First-principles data

[r²SCAN] Al₂InNAs₂ (Cm): DOS within ~0.2 eV of EF = 0.038 states/eV per atom
[r2SCAN+rVV10] MnScNaCl₆ (P312) (remark: doubtful): mh* (harmonic average over directions) = 2.764 m_0
[LDA] Na₂CsSb (R3̄m) (remark: doubtful: it relaxed to a cell whose proportions differ from the given one's by over 8%): cell volume per atom = 33.6 A^3/atom
[MGGAC] CaSrSF₂ (I4mm), 1 + 1 superlattice: conduction-band effective mass = 0.82 m_0
[LDA] tetragonal PbTiO3 (P4mm), +2.25% shear strain between [001] and [100]: calculated smallest valence-to-conduction band gap at the same k-point = 2.749 eV
[HSE] GaAl3P2Sb2 (P-4m2), -1% uniaxial strain along [001]: calculated smallest valence-to-conduction band gap at the same k-point = 1.478 eV
[GGA-PBEsol] CaSiF₆ (R3̄) (remark: doubtful): mh* (harmonic average over directions) = 8.885 m_0
[GGA-PBEsol] BaCaBeSb2 (Cmc21), at 0.5 GPa (remark: without LO-TO splitting): highest Γ-point phonon frequency = 371 cm⁻¹
[TM] LaRhNiGa2 (I-4m2): DOS within ~0.2 eV of EF = 0.659 states/eV per atom
[HSE] SnPtS2Se2 (Imm2): conduction-band effective mass = 0.40 m_0
[optB88-vdW] Ca₂Sr₂IBr₇ (Cm): calculated smallest valence-to-conduction band gap at the same k-point = 4.080 eV
[r²SCAN] gurimite (V₂Ba₃O₈), -1.5% uniaxial strain along [1-100]: energy difference ΔE with respect to the unstrained lattice = 0.934 meV per atom, σ (uniaxial, tension positive) = -1.256 GPa
[LDA] Zn₄S₃Se (Pmm2): calculated smallest valence-to-conduction band gap at the same k-point = 1.797 eV
[GGA-PBEsol] Ag₂MgGeS₄ (P4̄2m): cell volume per atom = 21.8 A^3/atom
[PET-OMAD-S+D3(BJ) (machine-learned potential)] PbRhZrLi (F4̄3m): isotropic aggregate VP = 4.521 km s⁻¹, transverse elastic wave velocity in the polycrystal = 2.357 km s⁻¹, θD from elastic constants = 309.4 K
[PET-OMat-S (machine-learned potential)] Al4AsSb3 (Pmm2): modulus of rigidity (Hill average) = 30.23 GPa, Young's modulus (Voigt–Reuss–Hill average) = 76.05 GPa, Poisson's ratio νH in the Hill approximation = 0.258, Vickers hardness HV from an empirical formula = 4.564 GPa, isotropic aggregate VP = 4.811 km s⁻¹, transverse elastic wave velocity in the polycrystal = 2.748 km s⁻¹